Calculated properties

With PBE, we obtain for BC2P (No. 17) a density ρ of 3.273 g/cc, an average distance from each atom to its closest neighbor of 1.711 Å, a unit-cell parameter a of 4.056 Å, a b of 4.079 Å, a c of 4.035 Å and a mean distance between the phosphorus site and the 4 closest atoms of 1.850 Å.

With PBE, we obtain for Ni4TiSi3 (No. 146) a density ρ of 6.288 g/cc, an average distance from each atom to its closest neighbor of 2.388 Å, a unit-cell parameter a of 6.189 Å, a c of 8.762 Å and a mean distance between the titanium site and the 7 closest atoms of 2.572 Å.

Calculations on WCoNiPdSi8 (No. 160) with PBE yield a density ρ of 6.006 g/cc, an average distance from each atom to its closest neighbor of 2.375 Å, a unit-cell parameter a of 3.788 Å, a c of 42.22 Å and a mean distance between the tungsten site and the 8 closest atoms of 2.582 Å.

With r²SCAN, we obtain for HfTaMoC3 (P-3m1) (P-3m1 order with 33% unlike pairs) a density ρ of 12.09 g/cc, an average distance from each atom to its closest neighbor of 2.229 Å, a unit-cell parameter a of 3.169 Å and a c of 15.52 Å.

Calculations on ordered Cd0.75Zn0.25Te (No. 156) with PBEsol yield a density ρ of 5.864 g/cc, an average distance from each atom to its closest neighbor of 2.735 Å, a unit-cell parameter a of 4.489 Å, a c of 14.82 Å and a mean distance between the tellurium site and the 4 closest atoms of 2.760 Å.

With PBE, we obtain for δ1-molybdenum mononitride a density ρ of 8.954 g/cc, an average distance from each atom to its closest neighbor of 2.188 Å, a unit-cell parameter a of 2.873 Å, a c of 2.852 Å and a d_min(Mo–any atom) of 2.188 Å. In experiments on it, a = 2.86, c = 2.8 Å (Bh (WC type)). In experiments on MoN (hexagonal), the density is 9.18 g/cm³ (theoretical (full) density).

Calculations on PbZnTe2 (P-4m2) with PBE yield a density ρ of 5.730 g/cc, an average distance from each atom to its closest neighbor of 2.828 Å, a unit-cell parameter a of 4.616 Å, a c of 7.178 Å and a mean distance between the lead site and the 4 closest atoms of 3.156 Å.

With PBE, we obtain for ordered In0.5Al0.5N (No. 156) a density ρ of 5.314 g/cc, an average distance from each atom to its closest neighbor of 1.992 Å, a unit-cell parameter a of 3.347 Å, a c of 16.41 Å and a mean distance between the indium site and the 4 closest atoms of 2.131 Å.